crystal, symmetry, case, theory, remark, result
Ni₈AuFe₃, No. 47, -, EAM (force field), -, frequency of the lowest Γ-point optical mode (negative values denote imaginary frequencies) 81.80 cm⁻¹
Ag₂S (silver(I) sulfide), No. 63, (001) in-plane biaxial strain of -1.5%, RPBE, -, frequency of the lowest Γ-point optical mode (negative values denote imaginary frequencies) 35.11 cm⁻¹
GeSSe, -, "two-dimensional structure, uniaxial ΔL/L0 = +1.2% along the in-plane direction orthogonal to a shortest lattice vector", LDA, -, frequency of the lowest Γ-point optical mode (negative values denote imaginary frequencies) 126.1 cm⁻¹
TiSi (titanium monosilicide), No. 65, (010) in-plane biaxial strain of -0.5%, PBEsol, -, frequency of the lowest Γ-point optical mode (negative values denote imaginary frequencies) 143.3 cm⁻¹
Nb₂CaSrO₆, No. 123, -, MACE-MPA-0 (machine-learned potential), -, frequency of the lowest Γ-point optical mode (negative values denote imaginary frequencies) -124.9 cm⁻¹
VWC2, Pmm2, -, PBE, -, frequency of the lowest Γ-point optical mode (negative values denote imaginary frequencies) 203.7 cm⁻¹
SnZrS₄, No. 115, -, MACE-MPA-0 (machine-learned potential), -, frequency of the lowest Γ-point optical mode (negative values denote imaginary frequencies) 35.28 cm⁻¹
Nb₅Ti₂, No. 12, -, MACE-MPA-0 (machine-learned potential), -, frequency of the lowest Γ-point optical mode (negative values denote imaginary frequencies) 62.80 cm⁻¹
L12 scandium trialuminide, -, (001) in-plane biaxial strain of -1.5%, PET-OMat-S (machine-learned potential), -, frequency of the lowest Γ-point optical mode (negative values denote imaginary frequencies) 227.4 cm⁻¹
t-tellurium, -, +2.4% axial strain in the [0001] direction, rev-vdW-DF2, -, frequency of the lowest Γ-point optical mode (negative values denote imaginary frequencies) 76.15 cm⁻¹
Mg4ZnO5, R-3m, -, PBE, -, frequency of the lowest Γ-point optical mode (negative values denote imaginary frequencies) 102.6 cm⁻¹
CoAl₃, No. 221, -, PBE, -, frequency of the lowest Γ-point optical mode (negative values denote imaginary frequencies) 142.1 cm⁻¹
GeSi₇, No. 38, +1% axial strain in the [001] direction, Tersoff (force field), -, frequency of the lowest Γ-point optical mode (negative values denote imaginary frequencies) 136.8 cm⁻¹
GeSi₃O₈, No. 65, (001) in-plane biaxial strain of +1.6%, PBEsol, -, frequency of the lowest Γ-point optical mode (negative values denote imaginary frequencies) 206.9 cm⁻¹; average ε∞ 3.695; mean long-wavelength refractive index 1.922
ZrW2N3, I4/mmm, -, SevenNet-0 (machine-learned potential), -, frequency of the lowest Γ-point optical mode (negative values denote imaginary frequencies) -122.5 cm⁻¹
HfAu2, I4/mmm, -, PBEsol, -, frequency of the lowest Γ-point optical mode (negative values denote imaginary frequencies) 100.2 cm⁻¹
Cd₂STe, No. 156, "(0001)-plane biaxial strain: +4.5%, cell clamped out of plane", PBEsol, -, frequency of the lowest Γ-point optical mode (negative values denote imaginary frequencies) 35.58 cm⁻¹
W2MoN3, P-6m2, -1% biaxial strain in the (0001) plane, PET-MAD-S 1.6 (machine-learned potential), -, frequency of the lowest Γ-point optical mode (negative values denote imaginary frequencies) 71.81 cm⁻¹
TaTiC₂, No. 166, -, PET-OMAD-S (machine-learned potential), -, frequency of the lowest Γ-point optical mode (negative values denote imaginary frequencies) 184.2 cm⁻¹
YScO₃ (yttrium orthoscandate), No. 156, -, PBEsol, -, frequency of the lowest Γ-point optical mode (negative values denote imaginary frequencies) 158.2 cm⁻¹; average ε∞ 4.830
PtZrSi, No. 62, (001) in-plane biaxial strain of +3%, MACE-MPA-0 (machine-learned potential), -, frequency of the lowest Γ-point optical mode (negative values denote imaginary frequencies) 61.72 cm⁻¹
ZrO2, P42/nmc, -1.2% uniaxial strain along [001], rigid-ion Morse (force field), doubtful: this method may have relaxed the cell to another structure than the given one, frequency of the lowest Γ-point optical mode (negative values denote imaginary frequencies) 444.4 cm⁻¹
Li₃NO₄, No. 62, -, MACE-MPA-0+D3(BJ) (machine-learned potential), -, frequency of the lowest Γ-point optical mode (negative values denote imaginary frequencies) 93.50 cm⁻¹
Mg2ZnO3, I4/mmm, "+1.6% uniaxial strain along [100], other dimensions held", LDA, -, frequency of the lowest Γ-point optical mode (negative values denote imaginary frequencies) 164.9 cm⁻¹